Computed values

Task: estimate the optB88-vdW//r2SCAN+rVV10 result for the reaction C5H13O3Si* + H* → C5H14O3Si at a full inhibitor layer of trimethoxy(propyl)silane (bound by Si(nPr)(OMe)3 + H* → SiC5H13O2* + CH4O; 2.5 per nm²) on a-HfO₂ with an OH site density of 6.7 sites/nm² (in-plane cell area 1.19 nm²) (remark: r2SCAN+rVV10 missed its lab check on layers' densities and losses; one patch of a glass that a learned potential made).
Answer: reaction energy (to the adsorbed products) 1.06 eV, reaction energy (to the separated products) 2.30 eV and desorption energy of the gaseous product 1.25 eV

Task: estimate the r2SCAN-D4//PBE0-D3(BJ) result for the gas-phase reaction TiH(NMe2)3 → TiH(NMe2)2 + NMe2 (remark: not checked against measurements).
Answer: bond dissociation enthalpy at 298 K 337.3 kJ/mol

Q: What does LAK + Boltzmann transport with a constant mean free path give for Li₂Tl (Cmcm, No. 63) (DFT-r2SCAN optimised structure, a0 < c0 < b0) (remark: the same calculation in r2SCAN missed its lab check)?
A: The apparent carrier density from the size of the mean Hall coefficient at 295 K is 3.38 ×10²² cm⁻³ and the Hall mobility at 295 K per nm of mean free path is 1.28 cm²/(V s).

Task: estimate the PBE0-D3(BJ)//ωB97X-D3(BJ) result for e + TaH₂Cl → Cl + TaH₂+ + 2e (dissociative ionization, gas phase) (remark: not checked against measurements).
Answer: thermochemical threshold energy at 0 K 12.65 eV